formula; symmetry; method; energy of mixing from Li2CN2 and Li2CP2 in the I4/mmm structure [meV/atom]
Li4C2P3N; Amm2; GGA-PBEsol; 24.40